Formula & Symmetry & System & measured & Functional & Remark & Theoretical lowest direct band-gap energy E_dir [eV] \\
\hline
rock-salt silver(I) bromide & - & - & AgBr (phase not stated): smallest direct gap 4.44 eV (4.2 K, exciton peak plus binding energy, optical absorption) & HSE03 & - & 3.755 \\
AgCuI2 & P3m1, #156 & - & - & HSE06 hybrid DFT & - & 2.498 \\
GaY5N6 & P-6m2, #187 & - & - & PBE0@PBE & - & 2.618 \\
Sc3GaO6 & R3, #146 & - & - & DFT-LDA & - & 4.188 \\
SnGe2Si2 & Cm, #8 & -2% (100) biaxial strain & - & DFT (PBEsol) & doubtful: the gap is so narrow that the bands may be crossed or inverted & 0.321 \\
WMo3SeTe7 & P3m1, #156 & - & - & HSE06@PBE & - & 1.140 \\
Ga6P4SbAs & Pm, #6 & -3.6% (001) biaxial strain & - & HSE06@PBE & - & 0.806 \\
CdZnS2 & Ima2, #46 & -3% (100) biaxial strain & - & HSE06@PBE & - & 2.416 \\
SbAlN2 & Pmc21, #26 & - & - & LAK & - & 1.461 \\
zinc(II) selenide & P3m1, #156 & - & ZnSe (F-43m): band gap 2.69 eV (direct) & GLLB-SC & - & 2.298 \\
InScN2 & P3m1, #156 & - & - & HSE06 hybrid DFT & - & 1.712 \\
yttrium(III) oxide & P21/m, #11 & - & Y2O3 (Ia-3): band gap 5.6 eV (approximate) & PBE0@PBE & - & 5.344 \\